Calculated properties

1. Cu12Ga3Rh in Pmm2, No. 25: r²SCAN density 9.21 g/cm³, energy above competing phases 29 meV/atom, cohesive energy 3.91 eV/atom, states at Fermi level 0.28 per eV per atom
2. kyanite (Al2O5Si): r²SCAN (remark: without LO-TO splitting) highest zone-center phonon 1021 cm-1